We ran LDA on Eu-doped polar orthorhombic Hf0.5Zr0.5O2 (Pca2₁) with Eu on 6.25% of cation sites and charge-compensating vacancies on 1.56% of O sites (stress-free, one Hf15Zr15Eu2O63 SQS, monodomain, 1 = long axis, 3 = polarization direction with fluorite as the nonpolar reference) (remark: not checked against measurements) and found that its elastic constant C11 is 391 GPa, its elastic constant C22 is 383 GPa, its elastic constant C33 is 370 GPa, its elastic constant C23 is 131 GPa, its elastic constant C13 is 131 GPa and its elastic constant C12 is 163 GPa.

We ran r²SCAN on an O atom (bonded to 3 In; 3.09 Å from the defect) at an O vacancy (charge 0; the missing O was bonded to 1 In and 2 Ga; nearest metals Ga at 2.0 Å, In at 2.1 Å, Ga at 2.3 Å, In at 2.4 Å and In at 3.2 Å) in non-crystalline In-Ga oxide of metal composition In:Ga = 2:1 (remark: such values missed their lab check; a learned potential made the glass) and found that its quadrupole coupling C_Q of ¹⁷O is 4.30 MHz and its field-gradient asymmetry η is 0.78.

When an unsupported 5-cation-layer ZrO2 (101) slab cleaved from the tetragonal P42/nmc phase (indices based on a 3.6 × 3.6 × 5.2 Å unit cell, F substituted for 4 O per 45 Å² on each face, 2 F per O removed) is calculated with one-shot HSE06 on r²SCAN+rVV10 orbitals and geometries (remark: not checked against measurements; it may have no barrier to the lower form; only metastable), the surface energy (mean of both faces, relative to the crystal and free HF and H2O at 0 K) is -0.8 J/m², the energy relative to the bulk monoclinic (P21/c) phase and free HF and H2O at 0 K is -128.8 meV per cation, the energy change from the bare film (per O replaced by 2 F, taking up HF and giving off H2O, negative if favorable) is -1.387 eV and the change in ionisation energy from the bare film (from the bulk band edge, mean of both faces) is 0.62 eV.

We ran rev-vdW-DF2//r²SCAN+rVV10 on the reaction SiH4(g) → SiH3* + H* (dissociative adsorption) at the two atoms of one dimer (bare Si and bare Si) on clean Si(001)-2×1 with a single P atom immediately beneath the site (surface cell area 2.36 nm²) (remark: r2SCAN+rVV10 missed its lab check on barriers) and found that its activation barrier (from the adsorbed state) is 0.32 eV, its transition-state energy (relative to the separated reactants) is 0.03 eV, its reverse barrier is 2.07 eV and its overall barrier (largest rise from any state to a later one) is 0.32 eV.

When an O atom (neighbours Ga at 1.87 Å (which has 3 O), Zn at 2.01 Å (4 O), In at 2.22 Å (5 O), Ga at 2.23 Å (5 O); 2.87 Å from the defect) at an O vacancy (charge +1; the missing O was bonded to 2 Ga and 1 Zn; nearest metals Ga at 1.7 Å, Zn at 2.0 Å, Ga at 2.3 Å, Zn at 3.0 Å and In at 3.1 Å) in amorphous In-Ga-Zn oxide (In:Ga:Zn = 2:1:2) is calculated with r²SCAN (remark: a learned potential made the glass; it may ionize in a larger cell; this form is never the stable one in HSE06), the net s spin on the atom (in its PAW sphere) is 0.008 electrons and the net p spin on the atom (in its PAW sphere) is 0.042 electrons.

When the gas-phase ligand exchange SiH3N(CH3)2 + SiH3N(CH3)2 → SiH2(N(CH3)2)2 + SiH4 is calculated with PBE0-D3(BJ)//ωB97X-D3(BJ) (remark: not checked against measurements), the reaction enthalpy at 298 K is -26.3 kJ/mol.

When the reaction SiI* + H* → HI* + Si* on Si-terminated hexagonal MoSi2(10-11) is calculated with optB88-vdW//rev-vdW-DF2 (remark: not checked against measurements), the reaction energy (each species adsorbed separately) is 1.33 eV.

When hydroxylated hexagonal La2O3(0001), with 10.0 OH per nm² is calculated with r²SCAN+rVV10 (remark: one of several forms of this termination; the surface is metastable, as it has a lower form; a thin slab's edges, which may be those of its other face), the valence band maximum relative to the vacuum level is -4.59 eV.

We ran BEEF-vdW on rev-vdW-DF2 geometries on an ordered monolayer of the thiol C8H18S (R-SH → RS* + H*, R = octyl, H* on a surface anion) on bare Cu2O(111) (4.84 molecules per nm², 3 per cell) (remark: not checked against measurements; a non-stoichiometric surface may be more stable; the molecules pull a cation off the surface, and may etch it) and found that its reaction energy per molecule (from the uncoated surface and the gas, negative if favourable) is -1.90 eV.

We ran CCSD(T)//ωB97X-D3(BJ) on the dissociative (e,2e) reaction of gas-phase CHBr leading to neutral CBr and the H⁺ ion (remark: a ground state's spin is unsure; spin-contaminated) and found that its thermochemical threshold energy at 0 K is 16.97 eV.

We ran r²SCAN on HSE06 geometries on a Cu-for-Si substitution in sinoite (disilicon dinitride oxide) (charge -2, spin 1/2, about C1 symmetry, nucleus: N with 2 Si at 1.65 Å and 1 Cu at 1.89 Å, 1.89 Å from the atom with the most spin) and found that its quadrupole coupling eQVzz/h of ¹⁴N is -1.07 MHz and its net spin on the atom (in its Voronoi cell) is 0.093 electrons.

When an O atom (neighbours Ga at 1.80 Å (which has 3 O), In at 2.11 Å (5 O), In at 2.11 Å (5 O); 3.14 Å from the defect) at an O vacancy (charge +1; the missing O was bonded to 3 In and 1 Ga; nearest metals Ga at 1.9 Å, In at 2.3 Å, In at 2.5 Å, In at 2.8 Å and In at 3.5 Å) in amorphous oxide with a metal composition of In:Ga:Zn = 10:1:1 is calculated with r²SCAN (remark: a learned potential made the glass; this form is never the stable one in HSE06), the net s spin on the atom (in its PAW sphere) is 0.005 electrons and the net p spin on the atom (in its PAW sphere) is 0.035 electrons.